Calculated properties

## B20 CoSi, under uniaxial strain of +2.4% in the [110] direction, other dimensions fixed
r²SCAN results
mean nearest-neighbour distance: 2.304 Å
shortest Si–X distance (X in the first shell): 2.293 Å
longest Si bond length in the first coordination shell: 2.774 Å

## Mo₂BaK₂O₈ in R-3m, #166, under uniaxial strain of +2% in the [1-100] direction, other dimensions fixed
r²SCAN results
mean nearest-neighbour distance: 1.985 Å
shortest K–X distance (X in the first shell): 2.687 Å
longest K bond length in the first coordination shell: 3.187 Å

## LaIrGa3 in I4mm, on the lattice of LaNiGa3
r²SCAN results
mean nearest-neighbour distance: 2.582 Å
average distance from the Ir site to its 5 nearest neighbors: 2.449 Å

## Ag₂Ba₂S₂Se in C2/m, #12, +3% equibiaxial strain in (001), other strain components zero
HSE06 results
mean nearest-neighbour distance: 2.773 Å
shortest Ba–X distance (X in the first shell): 3.155 Å
longest Ba bond length in the first coordination shell: 3.667 Å

## Ga₂Sb₂TeS₃Se₂ in P1, #1, cell parameters taken from Ga₂Al₂TeS₃Se₂
HSE06 results
mean nearest-neighbour distance: 2.366 Å
average distance from the Sb site to its 4 nearest neighbors: 2.727 Å

## AlIr in Pm, #6, cell parameters taken from AgAl
r²SCAN results
mean nearest-neighbour distance: 2.572 Å
average distance from the Ir site to its 12 nearest neighbors: 2.862 Å

## Li₃K₂I₅ in C2/m, #12, +3.6% shear deformation between [001] and [010]
HSE06 results
mean nearest-neighbour distance: 2.938 Å
shortest Li–X distance (X in the first shell): 2.733 Å
longest Li bond length in the first coordination shell: 3.153 Å

## Al₄O₄I₃Br in Cm, #8, cell parameters taken from Sc₄O₄I₃Br
r²SCAN+D3(BJ) results
mean nearest-neighbour distance: 2.090 Å
average distance from the Al site to its 4 nearest neighbors: 2.002 Å

## SrAgIn in Imm2, -2.25% biaxial strain in the (001) plane, other dimensions held
r²SCAN results
mean nearest-neighbour distance: 3.004 Å
shortest Ag–X distance (X in the first shell): 2.826 Å
longest Ag bond length in the first coordination shell: 3.585 Å

## TlCaO₆Br in P312, #149, cell parameters taken from CaTlO₆I
r²SCAN results
mean nearest-neighbour distance: 1.936 Å
average distance from the Br site to its 6 nearest neighbors: 1.813 Å

## Ga₂CuPSe₂ in I-4m2, #119, cell parameters taken from CuIn₂PSe₂
r²SCAN results
mean nearest-neighbour distance: 2.515 Å
average distance from the Ga site to its 4 nearest neighbors: 2.529 Å

## Ca4Fe in Pm-3m, on the lattice of Ca4Pt
r²SCAN results
mean nearest-neighbour distance: 3.064 Å
average distance from the Fe site to its 6 nearest neighbors: 2.830 Å

## Ir₂NbZr₂ in Immm, #71, cell parameters taken from Zr₂NbCo₂
PBEsol results
mean nearest-neighbour distance: 2.547 Å
average distance from the Ir site to its 3 nearest neighbors: 2.390 Å

## PdGe in P213, on the lattice of NiGe
r²SCAN results
mean nearest-neighbour distance: 2.492 Å
average distance from the Pd site to its 13 nearest neighbors: 2.678 Å

## Zr₂S₃Se in P3m1, #156, cell parameters taken from Mo₂S₃Se
rev-vdW-DF2 results
mean nearest-neighbour distance: 2.521 Å
average distance from the Zr site to its 6 nearest neighbors: 2.539 Å

## PtN2 in Pa-3, +2.4% biaxial strain in the (001) plane, other dimensions held
r²SCAN results
mean nearest-neighbour distance: 1.641 Å
shortest N–X distance (X in the first shell): 1.416 Å
longest N bond length in the first coordination shell: 1.416 Å

## Al₃InN₂P₂ in Cm, #8, cell parameters taken from InAl₃N₂As₂
r²SCAN results
mean nearest-neighbour distance: 2.133 Å
average distance from the P site to its 4 nearest neighbors: 2.385 Å

## SnSi₄ in Imm2, #44, cell parameters taken from GeSi₄
r²SCAN results
mean nearest-neighbour distance: 2.329 Å
average distance from the Sn site to its 4 nearest neighbors: 2.496 Å

## Co₃HoB₂ in P6/mmm, #191, under uniaxial strain of +3% in the [11-20] direction, other dimensions fixed
PBEsol results
mean nearest-neighbour distance: 2.196 Å
shortest B–X distance (X in the first shell): 2.058 Å
longest B bond length in the first coordination shell: 2.079 Å

## In₂RbK₃Sb₂ in Pm, #6, cell parameters taken from K₃RbAg₂Sb₂
PBEsol results
mean nearest-neighbour distance: 3.214 Å
average distance from the In site to its 2 nearest neighbors: 2.975 Å

## Sb4S3SeTe2 in R3m, +3.6% shear strain between [11-20] and [1-100]
r²SCAN+D3(BJ) results
mean nearest-neighbour distance: 2.775 Å
shortest Sb–X distance (X in the first shell): 2.606 Å
longest Sb bond length in the first coordination shell: 3.151 Å

## RhPtW in P4/nmm, #129, cell parameters taken from WPtCu
r²SCAN results
mean nearest-neighbour distance: 2.629 Å
average distance from the Rh site to its 12 nearest neighbors: 2.681 Å

## Al₂Ag₄TiHf in P-6m2, #187, cell parameters taken from HfTiPd₄Al₂
r²SCAN results
mean nearest-neighbour distance: 2.610 Å
average distance from the Ag site to its 11 nearest neighbors: 2.747 Å

## RaMg2TeS2 in Immm, on the lattice of RaMg2SeS2
r²SCAN results
mean nearest-neighbour distance: 2.654 Å
average distance from the Te site to its 2 nearest neighbors: 2.727 Å

## GaPt₂Ca₂ in Immm, #71, cell parameters taken from Ca₂Pt₂Sn
r²SCAN results
mean nearest-neighbour distance: 2.816 Å
average distance from the Ga site to its 4 nearest neighbors: 2.650 Å

## MgHg6Te7 in R3m, +1.6% uniaxial strain along [0001], other dimensions held
r²SCAN results
mean nearest-neighbour distance: 2.851 Å
shortest Te–X distance (X in the first shell): 2.822 Å
longest Te bond length in the first coordination shell: 2.882 Å

## Ca₂Ge₄AsP₃ in Pm, #6, +4.5% shear deformation between [010] and [001]
r²SCAN+rVV10 results
mean nearest-neighbour distance: 2.557 Å
shortest Ca–X distance (X in the first shell): 2.821 Å
longest Ca bond length in the first coordination shell: 3.016 Å

## Rb3SeO4H in P-43m, on the lattice of Cs3SeO4H
r²SCAN results
mean nearest-neighbour distance: 2.280 Å
average distance from the Rb site to its 6 nearest neighbors: 3.097 Å

## Ti₄N₃ in Cmmm, #65, under uniaxial strain of -2.25% in the [010] direction, other dimensions fixed
r²SCAN results
mean nearest-neighbour distance: 2.048 Å
shortest Ti–X distance (X in the first shell): 2.038 Å
longest Ti bond length in the first coordination shell: 2.113 Å

## 4H-SiC in P63mc, +1.5% shear strain between [0001] and [1-100]
HSE06 results
mean nearest-neighbour distance: 1.877 Å
shortest C–X distance (X in the first shell): 1.875 Å
longest C bond length in the first coordination shell: 1.891 Å

## CrZr₄ in R-3m, #166
r²SCAN results
mean nearest-neighbour distance: 2.684 Å
cell parameter a: 4.934 Å
c: 14.64 Å
Zr-site bond distance averaged over the first neighbor shell: 3.129 Å

## In2AlGaSe4 in P1, +1.6% biaxial strain in the (001) plane, other dimensions held
PBEsol results
mean nearest-neighbour distance: 2.574 Å
shortest Ga–X distance (X in the first shell): 2.428 Å
longest Ga bond length in the first coordination shell: 2.458 Å